Compound, Space group, Case, Theory, Result
tetragonal Cu4SnTe4, I-4, nonmagnetic calculation, r²SCAN+rVV10, density 7.09 g/cm³; cohesive energy 3.26 eV/atom; states at Fermi level 0.695 per eV per atom
hexagonal Mg2Zn2SiN4, P6_3cm, -, DFT (r2SCAN), density 4.29 g/cm³; energy above competing phases 60 meV/atom; cohesive energy 4.10 eV/atom
monoclinic Ga2V4S7, C2/m, -, DFT (r2SCAN), density 3.93 g/cm³; energy above competing phases 30 meV/atom; cohesive energy 4.58 eV/atom
orthorhombic CaOs2O6, Pmc2_1, -, DFT (r2SCAN), density 7.96 g/cm³; cohesive energy 5.56 eV/atom
tetragonal YCu, I4_1/amd, -, DFT (r2SCAN), density 5.84 g/cm³; cohesive energy 4.22 eV/atom; states at Fermi level 0.847 per eV per atom
tetragonal Co12Pd4N3, I4/mmm, -, DFT (r2SCAN), density 9.29 g/cm³; energy above competing phases 29 meV/atom; cohesive energy 4.59 eV/atom; states at Fermi level 0.57 per eV per atom
monoclinic YIF8, P2_1, -, r²SCAN+rVV10, density 3.82 g/cm³; energy above competing phases 78 meV/atom; cohesive energy 4.07 eV/atom
orthorhombic Au2RuO6, Ccce, -, DFT (r2SCAN), density 7.84 g/cm³; energy above competing phases 174 meV/atom; cohesive energy 3.66 eV/atom